First-principles data

[DFT-HSE06] monoclinic WMoSSe3 [Cm], free-standing 2D crystal, 1 monolayer (remark: doubtful): E_vac − E_VBM = 5.89 eV
[r2SCAN+rVV10] monoclinic H4FeMnO4 [P2/m], free-standing 2D crystal, 1 monolayer (remark: not the ground state): E_vac − E_VBM = 1.41 eV
[DFT-PBEsol] MgPbS2 [Pmmn], (010) surface, 11.4 Å film: E_vac − E_VBM = 4.54 eV
[DFT-PBE] orthorhombic ordered Sn0.5Si0.5O2(010) [Cmmm], 12.9 Å thick film: E_vac − E_VBM = 7.22 eV
[DFT-HSE06] lithium magnesium nitride, thin (101)-oriented layer, ≈12-Å-thick layer: E_vac − E_VBM = 3.86 eV
[SCAN] Ge2SiC3 [Cm], (010) surface, 6.4 Å film: E_vac − E_VBM = 4.88 eV
[PBE+D3(BJ)] monoclinic ordered InSe0.5S0.5 [Cm], free-standing 2D crystal, 1 monolayer (remark: doubtful): E_vac − E_VBM = 6.12 eV
[DFT (LDA)] trigonal SnSSe [P3m1], free-standing 2D crystal, layer count 3 (remark: doubtful): E_vac − E_VBM = 6.21 eV
[DFT-PBE] cubic tin monotelluride(001), 15.7 Å thick film: E_vac − E_VBM = 4.03 eV
[PBE0@PBE] Sn3S2Se4, free-standing 2D crystal: E_vac − E_VBM = 7.02 eV
[HSE06@PBE] InGa2N3 [Cmc21], (100) surface, 5.0 Å film: E_vac − E_VBM = 6.73 eV
[PBEsol+D3(BJ)] monoclinic Cd2SbPS6 [Cm], free-standing 2D crystal, layer count 2 (remark: doubtful): E_vac − E_VBM = 5.97 eV